DFT results

At the transition-state theory on optB88-vdW//r2SCAN+rVV10 level, the reaction Ru(tmm)(CO)3 → Ru(tmm)(CO)2* + CO* (Ru(tmm)(CO)3 = tricarbonyl(trimethylenemethane)ruthenium) at a full inhibitor layer of diethyl sulfide (bound by Et2S → C4H9S* + ½ H2; 2.7 per nm²), less one molecule per cell, on clean Cu(111) surface (1.48 nm² supercell, gas pressure 10 Pa) (remark: not checked against measurements; the inhibitors move aside, over an unknown barrier; the product can fall back, so it assumes a further step that takes 1 s; with estimated vibrations) shows a log10 of the net rate per site in s⁻¹, ignoring competing reactions (150 °C) of -5.8, a log10 of the net rate per site in s⁻¹, ignoring competing reactions (250 °C) of -7.2 and a log10 of the net rate per site in s⁻¹, ignoring competing reactions (350 °C) of -8.2. At the transition-state theory on ωB97M-V//r2SCAN+rVV10 level, the reaction O-H* + TiBr4 → O-TiBr3* + HBr at a full inhibitor layer of (dimethylamino)trimethylsilane (bound by SiMe3(NMe2) + H* → SiC3H9* + C2H7N; 0.7 per nm²) on methylated amorphous SiO2 with 2.8 Si-CH3/nm² and 1.4 OH/nm² (model of SiOCH) (1.45 nm² supercell, gas pressure 10 Pa) (remark: not checked against measurements; one patch of a glass that a learned potential made; the slab may have a lower form; with estimated vibrations) shows a log10 of the net rate per site in s⁻¹, ignoring competing reactions (250 °C) of -4.8, a log10 of the net rate per site in s⁻¹, ignoring competing reactions (400 °C) of -3.7 and a log10 of the net rate per site in s⁻¹, ignoring competing reactions (550 °C) of -3.0. At the transition-state theory on HSE06-D3(BJ)//r2SCAN+rVV10 level, the reaction N-H* + Hf(OiPr)4 → N-Hf(OiPr)3* + iPrOH (Hf(OiPr)4 = tetraisopropoxohafnium) at a full inhibitor layer of acetylacetone (enol) (bound by Hacac + NH2* → C5H7O2* + NH3; 3.4 per nm²), less one molecule per cell, on amorphous Si3N4 with 4.3 NH2 and 4.3 NH per nm² (1.16 nm² cell, gas at 10 Pa) (remark: not checked against measurements; crowded by its periodic images; from a constrained structure, not a true saddle; its edge-sharing tetrahedra may be unusually reactive; one patch of a glass that a learned potential made; the slab has a lower form; with estimated vibrations) shows a log10 of the net rate per site in s⁻¹, ignoring competing reactions (150 °C) of -26.7, a log10 of the net rate per site in s⁻¹, ignoring competing reactions (250 °C) of -22.8 and a log10 of the net rate per site in s⁻¹, ignoring competing reactions (350 °C) of -20.1. At the transition-state theory on HSE06-D3(BJ)//r2SCAN+rVV10 level, the reaction W(CO)6 → W(CO)5* + CO on amorphous Al2O3 with 7.2×10¹⁴ OH/cm² (1.11 nm² supercell, gas pressure 10 Pa) (remark: r2SCAN+rVV10 missed its lab check on sticking probabilities; includes a surface proton's move; one patch of a glass that a learned potential made; other bonds change too; the slab has a lower form) shows a log10 of the net rate per site in s⁻¹, ignoring competing reactions (150 °C) of -7.0, a log10 of the net rate per site in s⁻¹, ignoring competing reactions (250 °C) of -5.8, a log10 of the net rate per site in s⁻¹, ignoring competing reactions (350 °C) of -4.9 and a log10 of the net rate per site in s⁻¹, ignoring competing reactions (450 °C) of -4.3. According to transition-state theory on optB88-vdW//r2SCAN+rVV10, the reaction [C6H6N]* + Ru(cymene)(chd) → [C6H6N]Ru(cymene)* + chd (Ru(cymene)(chd) = (1,3-cyclohexadiene)(p-cymene)ruthenium) at a full inhibitor layer of aniline (bound by aniline → C6H6N* + ½ H2; 1.9 per nm²), less one molecule per cell, on clean Ru(0001) surface (1.57 nm² supercell, gas pressure 10 Pa) (remark: not checked against measurements; crowded by its periodic images; from a constrained structure, not a true saddle; the separated products may be too high; with estimated vibrations) has a log10 of the net rate per site in s⁻¹, ignoring competing reactions (150 °C) of -3.4, a log10 of the net rate per site in s⁻¹, ignoring competing reactions (250 °C) of -0.2 and a log10 of the net rate per site in s⁻¹, ignoring competing reactions (350 °C) of 1.9. According to transition-state theory on r2SCAN+rVV10, the reaction O-[C6H11]* + MoCl5 → O-MoCl4* + [C6H11]Cl at a full inhibitor layer of 3-hexyne (bound by hexyne + H* → C6H11*; 2.5 per nm²), less one molecule per cell, on amorphous HfO2 with 6.7 OH per nm² (1.19 nm² cell, gas at 10 Pa) (remark: not checked against measurements; one patch of a glass that a learned potential made; with estimated vibrations) has a log10 of the net rate per site in s⁻¹, ignoring competing reactions (250 °C) of -7.2, a log10 of the net rate per site in s⁻¹, ignoring competing reactions (400 °C) of -4.6 and a log10 of the net rate per site in s⁻¹, ignoring competing reactions (550 °C) of -4.1. According to transition-state theory on optB88-vdW//r2SCAN+rVV10, the reaction SiH2(NEt2)2 → SiH(NEt2)2* + H* (SiH2(NEt2)2 = bis(diethylamino)silane) at a full inhibitor layer of (dimethylamino)trimethylsilane (bound by SiMe3(NMe2) → SiC5H14N* + ½ H2; 2.0 per nm²), less one molecule per cell, on clean W(110) surface (1.48 nm² supercell, gas pressure 10 Pa) (remark: not checked against measurements; assumes that the H is carried off; with estimated vibrations) has a log10 of the net rate per site in s⁻¹, ignoring competing reactions (150 °C) of 4.3, a log10 of the net rate per site in s⁻¹, ignoring competing reactions (250 °C) of 4.2 and a log10 of the net rate per site in s⁻¹, ignoring competing reactions (350 °C) of 4.2. At the transition-state theory on r2SCAN+rVV10 level, the reaction [C6H6N]* + HfCl4 → Cl* + [C6H6N]HfCl3 at a full inhibitor layer of aniline (bound by aniline → C6H6N* + H*; 4.5 per nm²) on bare C54 TiSi2(001) surface (1.57 nm² supercell, gas pressure 10 Pa) (remark: not checked against measurements; from a constrained structure, not a true saddle; the slab has a lower form; with estimated vibrations) shows a log10 of the net rate per site in s⁻¹, ignoring competing reactions (150 °C) of -15.0, a log10 of the net rate per site in s⁻¹, ignoring competing reactions (250 °C) of -12.3 and a log10 of the net rate per site in s⁻¹, ignoring competing reactions (350 °C) of -10.4.